First-principles data

Ba2MgBi2 [Ibam] / PBE0 / calculated band gap 1.71 eV
CoPS [Pmn21] / HSE06 / calculated band gap 1.18 eV; vs measured: CoPS (pyrite-type derivative, tetragonal): band gap 0.4 eV (298 K)
BaFeSi3, (100)-oriented film, around 8 Å in thickness, indices relative to the ordered structure's axes / HSE06 / calculated band gap 0.00 eV
Pd8ZnIn2, (110)-oriented film, thickness t ≈ 12 Å (ordered-cell indices), Cd substitution at the outermost In sites / HSE06 / calculated band gap 0.00 eV
MgZrNi2, (010) film, about 10 Å thick (on the ordered crystal's own axes) / PBEsol / calculated band gap 0.00 eV
Sc4InSnC2 [P-6m2], (11-20)-oriented surface, 8.3 Å slab / r2SCAN / calculated band gap 0.00 eV
Li4Ba4Bi3Sb [I4mm] / HSE06 / calculated band gap 0.70 eV
CsUAuTe3 [Cmcm] / PBEsol+SOC / calculated band gap 0.00 eV
HfSi2C3 [Imm2] / HSEsol / calculated band gap 1.18 eV
LaYN2 [P4/mmm] / LDA / calculated band gap 0.00 eV
Mn3Ni [I4/mmm], (100) surface, 3.5 Å film / HSE06 / calculated band gap 0.00 eV
TaPd2Cu [P4/mmm], (110)-oriented surface, 10.0 Å slab / HSE06 / calculated band gap 0.00 eV